Simulation summary

## intermediate local minimum on the potential energy surface for the gas-phase addition MoOCl4 + BCl3 → Mo(BCl2O)Cl5, singlet, with both the reactant and the product bonds
ωB97X-D3(BJ) results
B–Cl distance (bond broken in the reaction): 1.95 angstrom
MBO(B–Cl) for the bond broken during the reaction: 0.77
Mo–Cl separation for the bond created by the reaction: 2.59 angstrom
Mayer bond order (MBO) of the Mo–Cl bond created during the reaction: 0.62
B–O separation for the bond created by the reaction: 1.52 angstrom
Mayer bond order (MBO) of the B–O bond created during the reaction: 0.76

## O-vacancy defect near the interface of an amorphous HfO2 film on amorphous In2O3, 0.3 Å into the amorphous In2O3 from interface 2, total charge +1, reaction: H in the O vacancy → the vacancy + H on a nearby anion
HSE06 results
remark: one path at one site in one model; not checked against measurements
activation energy of the forward reaction: 1.42 eV

## reaction CH3CN* + O* → CH2CN* + OH* on the Co(0001) surface
r2SCAN+rVV10//rev-vdW-DF2 results
remark: the same calculation in rev-vdW-DF2 missed its lab check
activation barrier with respect to the separately adsorbed reactants: 1.31 eV

## ligand detachment step Al(CH3CH(CH2)CH3)2F(ad) → Al(CH3CH(CH2)CH3)F(ad) + CH3CH(CH2)CH3(ad) on the Al-terminated gamma-TiAl(110) slab
rev-vdW-DF2 results
breaking Al-C bond distance at the TS: 2.63 angstrom
modulus of the imaginary harmonic frequency of the transition structure on a rigid slab: 91 cm⁻¹
net adsorbate charge at the transition state from Bader analysis: -1.23 e
ZPE difference between transition state and initial state: -0.01 eV

## reaction SiOH* → OH* + Si* on Si-terminated hexagonal MoSi2(10-11)
rev-vdW-DF2 results
remark: not checked against measurements
energy change of the surface reaction, each species adsorbed on its own: -0.12 eV

## gaseous Mo(CO)5(CNMe)⁺, doublet, cation of: pentacarbonyl(methyl isocyanide)molybdenum
ωB97X-D3(BJ) results
smallest molybdenum–carbon internuclear separation (central atom to ligand): 2.098 angstrom
maximum centre-to-ligand Mo–C distance: 2.170 angstrom
smallest carbon–molybdenum–carbon angle: 85 degrees
∠(C–Mo–C)_max: 179 degrees

## bare α-Al2O3(0001), O atom (bonded to C, and to Al of the surface) of intact adsorbed HCOOH, coverage 0.73 per nm²
r2SCAN ΔSCF on r2SCAN+rVV10 geometries results
remark: at best metastable, as a reacted form is lower
O 1s XPS shift due to initial-state effects, measured from the substrate's own peak: 3.48 eV

## amorphous 1:3:6 indium-gallium-zinc oxide, metal with the most spin at an O vacancy holding one H (charge 0; with one electron trapped on metals)
HSE06 on r2SCAN geometries results
remark: not checked against measurements; a learned potential made the glass; the isotropic part lacks core polarization; such forms are almost never the stable ones; most sites may ionize in a larger cell
isotropic ⁶⁷Zn hyperfine coupling (mean over 5 sites where that is Zn): 374 MHz
isotropic ⁶⁷Zn hyperfine coupling (lowest of 5 sites where that is Zn): 270 MHz
isotropic ⁶⁷Zn hyperfine coupling (highest of 5 sites where that is Zn): 474 MHz
scatter (1σ) of the isotropic ⁶⁷Zn hyperfine coupling (over 5 sites where that is Zn): 81 MHz

## Si3N4/Al0.25Ga0.75N system (polar Al0.25Ga0.75N orientations), Si atom (bonded to 4 N at 1.72 to 1.94 Å; 0.0 Å from the defect's centre; 0.6 Å into the amorphous Si3N4 from the interface at the N face (000-1) of Al0.25Ga0.75N) at a Si dangling bond (backed by three N) (charge +1; 0.6 Å into the amorphous Si3N4 from the interface at the N face (000-1) of Al0.25Ga0.75N) in a stack
HSE06 results
remark: one small model of the interface
q_IAO(Si) in the ground state: 1.46 e

## dissociative electron ionisation of an isolated GeCl2I molecule giving neutral GeCl2, I⁺ and 2 outgoing electrons
B2GP-PLYP-D3(BJ)//ωB97X-D3(BJ) results
remark: not checked against measurements
thermodynamic threshold (T = 0 K): 11.10 eV

## decomposition of surface-bound CCHCHCHCHCC to surface-bound CCHCHCCHCC and hydrogen adatom on Ru(10-15)
rev-vdW-DF2 results
remark: this method missed its lab check
activation barrier relative to the adsorbed reactant: 0.55 eV

## amorphous InGaZnO4, Zn atom (bonded to 4 O; 3.54 Å from the defect) at interstitial H (charge -1; as H on metal; nearest metals Zn at 1.6 Å, Ga at 1.7 Å, Zn at 3.0 Å, Zn at 3.2 Å and Ga at 3.3 Å)
r2SCAN results
remark: not checked against measurements; a learned potential made the glass; usually not the lowest form at this charge; without the cell's charged background, about 0.2 eV higher per unit of positive charge; with the core hole its sign may differ
initial-state zinc 1s core-electron binding energy minus its mean value in the film without defects: 0.04 eV
initial-state chemical shift of the Zn 1s XPS binding energy from the same atom's defect-free value: 0.03 eV

## substrate-free Hf0.5Zr0.5O2 film 5 cation layers thick, cut parallel to the (-111) plane of the monoclinic P21/c crystal, ordered in alternate Hf and Zr planes, lattice relaxed in the film plane, areas from the initial cut, zero adsorbate coverage
r2SCAN+rVV10 results
remark: this method missed its lab check
cation layer 1–2 spacing change vs. bulk (layer 1 at surface, avg. of both sides): 1.1 %
cation layer 2–3 spacing change vs. bulk (layer 1 at surface, avg. of both sides): 0.8 %

## ZrN (zirconium mononitride) [Fm-3m], fluorine at an interstitial site (F(i)), most stable position, F coordination: 4 Zr + 4 N
r2SCAN results
F vibrational energy ħω (lowest of three modes, frozen host lattice): 66 meV
F LVM energy (middle of 3 modes, fixed host): 66 meV
highest of the three localised-mode energies of fluorine (frozen host): 66 meV

## rutile TiO2 [P42/mnm], Al on Ti's site next to a vacancy of O, charge 0, spin 1/2, about C1 symmetry, nucleus: Al with 5 O at 1.76 to 1.95 Å, part of the defect, 2.87 Å from the atom with the most spin
r2SCAN on HSE06 geometries results
remark: the isotropic part lacks core polarization
²⁷Al isotropic hyperfine coupling constant: 14.6 MHz
b(²⁷Al) = (A∥ − A_iso)/2: 0.37 MHz

## SiH2I2 + AlH3 → SiH3I + AlH2I (gas-phase ligand exchange)
CCSD(T)//ωB97X-D3(BJ) results
remark: not checked against measurements
enthalpy of reaction at 298 K: -75.9 kJ mol⁻¹

## decomposition of surface-bound CH3NC(CH3)N to CH3CNCH3* and N* on Ru/Si-terminated CsCl-type RuSi (110)
harmonic transition-state theory on r2SCAN+rVV10//rev-vdW-DF2 results
remark: the same calculation in rev-vdW-DF2 missed its lab check on barriers
log10(kf/s⁻¹) at 200 °C: 5.3
log10(kf/s⁻¹) at 300 °C: 6.5
log10(kf/s⁻¹) at 400 °C: 7.3
log10 of the reverse rate coefficient in s⁻¹ per surface site at 300 °C, for unit coverages of the reacting species: 8.5

## gaseous Mo(cod)⁻, doublet, anion of: (1,5-cyclooctadiene)molybdenum
ωB97M-V//ωB97X-D3(BJ) results
remark: a ground state's spin is unsure; spin-contaminated
change in electronic energy from doublet to quartet: 0.05 eV

## Si2Cl6 on a (2×2)-O overlayer at fcc hollows on Ir(111), θ_O = 1/4 ML, associative (non-dissociative) adsorption at 0.98 nm⁻²
vdW-DF2 results
remark: not checked against measurements; at best metastable, as a reacted form is lower in r2SCAN+rVV10
binding energy to the surface (negative if bound): -0.65 eV

## Ta segregated to the coincidence interface between Cu(111) and Ru(0001), 0.72 nm² of interface per solute atom, supercell with 13:12 surface cells, rotation angle 16.1°, in-plane strains in Ru of -2.7% and -2.7%
r2SCAN results
remark: not checked against measurements; an idealized interface, with no sites tried inside the Ru
E_seg,min (from a bulk Cu substitutional site, negative if bound): -1.28 eV

## a single Al adatom on monolayer MoS2
HSE06//r2SCAN+rVV10 results
remark: the same calculation in r2SCAN+rVV10 missed its lab check on barriers; the program warned about an electronic state
minimum activation energy for surface diffusion by hopping: 0.150 eV

## clean (-111)-oriented monoclinic HfO2 surface, surface Hf atom (bonded to 6 O, and to F of the adsorbate; 1.1 Å below the adsorbate-free surface's top heavy atom) beside intact adsorbed hexafluoroacetylacetone (enol), θ = 0.76 nm⁻²
HSE06 ΔSCF on r2SCAN+rVV10 geometries results
remark: its lab check passed, but had no case like this; at best metastable, as a reacted form is lower; less sure for a transition metal in a compound
Hf 4f7/2 core-level shift with respect to the substrate line: 0.18 eV

## Sn substituting for In, with H added, near the a-Al2O3/a-In3GaZn2O8 interface, 0.0 Å deep in a-Al2O3, measured from interface 1
r2SCAN results
remark: one site in one model; not checked against measurements
H binding energy relative to interstitial H 5.3 Å into a-In3GaZn2O8, positive if bound, EF at the VBM of a-In3GaZn2O8: -0.64 eV
energy to release H to an interstitial site 5.3 Å into amorphous In3GaZn2O8, Fermi level at mid-gap of amorphous In3GaZn2O8: -0.64 eV
Eb(H) referenced to H interstitial 5.3 Å inside a-In3GaZn2O8, bound > 0, EF = EC of a-In3GaZn2O8: -0.64 eV

## amorphous SiO2 with 4.1 Si-CH3 per nm², band of the Si-C stretch of CH3 bonded to Si (mixed with the motion of the slab's own bonds; 4 modes per cell), cell covering 1.5 square nanometres
r2SCAN+rVV10 results
remark: such values missed their lab check in r2SCAN+rVV10; one small patch, and a learned potential made the glass; less sure, as it couples to atoms that were held
ν̃_harm of the band's lowest-wavenumber component: 760 cm⁻¹
maximum harmonic wavenumber among the band's modes: 784 cm⁻¹
harmonic vibrational frequency for an electric field normal to the surface: 780 cm⁻¹
harmonic vibrational frequency (E ∥ surface): 774 cm⁻¹